First-principles data

According to DFT (PBE), fluorite-type lutetium dihydride (under an applied pressure of 4 GPa) has a density of states within about 0.2 eV of the Fermi level of 0.188 states/eV per atom and a mean Fermi velocity of 7.319 10⁵ m/s.